First-principles data

Crystal, Symmetry, Theory, Result
O5Sc2Ti, #36, "r²SCAN, of the electrons alone, at long wavelengths", birefringence 0.037; refractive index 2.096
GdB3O6, R-3c, "r²SCAN, with HSE06's ε∞", highest zone-centre vibrational frequency including the LO shift 1561 cm-1